r2SCAN+D3(BJ) gives SrBi₂SnO₆ (R3) a calculated maximum bandgap in the neighbourhood of the Fermi energy of 3.332 eV and a calculated ε(lowest unoccupied) − ε(highest occupied) of 3.332 eV.